Task: estimate the mBEEF result for Sn5Se7 (space group #12) (remark: doubtful).
Answer: density of states N(E) averaged over approximately EF ± 0.4 eV 0.224 states/eV per atom